We ran r2SCAN+rVV10 on chalcopyrite GaAlAs2 in I-42d and found that its density is 4.52 g/cm³, its energy above competing phases is 4 meV/atom and its cohesive energy is 3.74 eV/atom.